Calculated properties

Compound, Space group, System, Theory, Result, experimental value
Ba3Cr2SbO9, Ama2, -, r2SCAN+U, hull distance 7 meV atom⁻¹; ρ_calc 6.50 g/cm³; formation energy with SOC -2.590 eV per atom, -
orthorhombic CaLaCuGe3, Fmmm, -, r²SCAN, calculated electronic band gap 0.00 eV, -
Cs4GaBr7, C2, -, r2SCAN+rVV10, avg. Bader vol. (Cs) 39.8 Å^3; avg. Bader vol. (Ga) 12.2 Å^3; avg. Bader vol. (Br) 42.2 Å^3, -
SrHfPt2, P4/mmm, -, r²SCAN, ρλ product along the least favorable axis 16.5 ×10⁻¹⁶ Ω m², -
cubic Ti2FeNi, Fm-3m, -, r²SCAN, nearest-neighbour Ti–Fe distance 2.59 Å; nearest-neighbour Ti–Ni distance 2.59 Å, -
Y3Fe, Cmcm, -, r²SCAN, bulk elastic modulus 46 GPa, -
tetragonal PdCrSnO6, P4_2nm, -, r²SCAN, net magnetic moment μ 0.00 μ_B/atom, -
monoclinic EuB8O11(OH)4, P2_1, -, r²SCAN, hull distance 0.0 meV atom⁻¹; cohesive energy 6.06 eV per atom; ρ_calc 2.73 g/cm³, -
tetragonal Fe4Al3, I4/mmm, -, r²SCAN, "bare Drude plasma energy 3.24 eV; minimum principal-axis bare plasma energy ħω_p,min 2.11 eV; energy of the lowest plasmon mode 18.50 eV; −Re(ε)/Im(ε) at a wavelength of 633 nm 0.23; solar absorptance of an opaque sample 40 %; daylight transmission at 10 nm thickness 25 %", -
C14 ZrFe2, P63/mmc, -, r²SCAN, net magnetic moment μ 1.22 μ_B/atom, "ZrFe2 (C15, Fd-3m): saturation moment per atom 1.07 μB"
tetragonal VFePt2, P4/mmm, -, r²SCAN, "bare Drude plasma energy 4.79 eV; minimum principal-axis bare plasma energy ħω_p,min 2.67 eV; −Re(ε)/Im(ε) at a wavelength of 633 nm 0.01; solar absorptance of an opaque sample 36 %; daylight transmission at 10 nm thickness 13 %; hyperbolic bandwidth 0.00 eV", -
tetragonal Dy2Pd2Cd, P4/mbm, -, r²SCAN, "bare Drude plasma energy 4.03 eV; minimum principal-axis bare plasma energy ħω_p,min 3.50 eV; energy of the lowest plasmon mode 11.31 eV; −Re(ε)/Im(ε) at a wavelength of 633 nm 0.41; solar absorptance of an opaque sample 38 %; daylight transmission at 10 nm thickness 36 %", -
monoclinic Ca2Au2ZnIn3, Cm, -, r²SCAN, atomic volume 22.6 A^3/atom, -
AgNiSnS4, Imma, 119Sn Mössbauer spectrum, r²SCAN, tin isomer shift referenced to SnO2 or CaSnO3 1.29 mm/s; quadrupole splitting (QS) at the Sn site 0.57 mm/s; V_zz(Sn) -6.81 ×10²¹ V/m²; tin electric field gradient (EFG) asymmetry parameter 0.16, -
rhombohedral Sc6Mg7, R-3m, -, r²SCAN, volume-normalised absorption cross-section of a small spherical particle in water over 400–700 nm 28 μm²/μm³; volume-normalised absorption cross-section of a small spherical particle in water over 700–1350 nm 7.5 μm²/μm³, -
tetragonal NbIr3Ga2, P4/mmm, -, r²SCAN, dip position in the reflection spectrum 440 nm; reflectance R(λ_dip) 45 %, -
C18H18O4, P-1, -, r2SCAN+rVV10 shifted to the HSE06 gap, refractive index at 589 nm in a direction 36° from the a axis 1.52; principal index of refraction at λ = 589 nm with vibration direction 28° from c 1.83; principal refractive index at 589 nm (33° from b) 2.18, -
rhombohedral NiPd2Sn4, R-3m, -, r²SCAN, plasma energy ħω_p 6.32 eV; rms electron group velocity at E_F 9.64 ×10⁵ m/s; resistivity–mean free path product (ρλ) 12.0 ×10⁻¹⁶ Ω m²; lowest plasma frequency ω_p 4.53 eV; Drude plasma energy (maximum over directions) 7.05 eV; product of bulk resistivity and mean free path (ρ_0λ) along the optimal axis 9.75 ×10⁻¹⁶ Ω m², -
trigonal RbLiThCl6, P-31c, -, HSE, calculated electronic band gap 6.71 eV, -
Mg2RuSi, P63/mmc, -, r²SCAN, electronic density of states at the Fermi level N(E_F) 0.60 per eV per atom, -
hexagonal Zr3FeAl3Ge2, P-62m, -, r²SCAN, V_zz(Zr) -2.73 ×10²¹ V/m²; zirconium electric field gradient (EFG) asymmetry parameter 0.08; absolute value of the nuclear quadrupole coupling constant of zirconium 11.6 MHz; highest Zr NQR frequency 3.48 MHz; V_zz(Fe) -1.61 ×10²¹ V/m²; iron electric field gradient (EFG) asymmetry parameter 0.39, -
tetragonal AgGa2Te4, P-42m, -, r2SCAN+rVV10, plasma energy ħω_p 2.71 eV; rms electron group velocity at E_F 4.44 ×10⁵ m/s; resistivity–mean free path product (ρλ) 31.0 ×10⁻¹⁶ Ω m²; lowest plasma frequency ω_p 1.28 eV; Drude plasma energy (maximum over directions) 3.19 eV; product of bulk resistivity and mean free path (ρ_0λ) along the optimal axis 23.3 ×10⁻¹⁶ Ω m², -
Ca2HfZrAs4, P2/m, -, r²SCAN, C44 63.8 GPa; C55 63.3 GPa; C66 55.0 GPa; C15 -19.4 GPa; C25 19.6 GPa; C35 0.0 GPa, -
RbNiIrCl6, P312, -, HSE, magnitude of the largest Ni magnetic moment within atomic spheres 1.69 μB, -